{"formula": "magnesium monoxide (MgO)", "case": "Na substitutional on Mg neighboring an O monovacancy (NaMg–VO), charge +1, atom: Mg with 5 O at 1.96 to 2.07 Å, 2.3 Å from the defect", "xc": "HSE06 ΔSCF on r2SCAN geometries", "remark": "such values missed their lab check, which had only other elements; the frozen core may make Mg's shifts 10 to 20% too large", "EB(Mg 2p) − EB(Mg 2p, perfect crystal) [eV]": 0.77}